Simulation summary

o-HfO₂ in Pca2₁, F_O–Zr_Hf complex, lowest-energy structure taken separately for each charge / DD-r2SCAN (remark: not checked against measurements) / lowest principal value of the elastic dipole (positive if it expands the crystal) (charge +1, Fermi level at the valence band top): -2.4 eV / middle principal value of the elastic dipole (positive if it expands the crystal) (charge +1, Fermi level at the valence band top): 2.2 eV / highest principal value of the elastic dipole (positive if it expands the crystal) (charge +1, Fermi level at the valence band top): 3.9 eV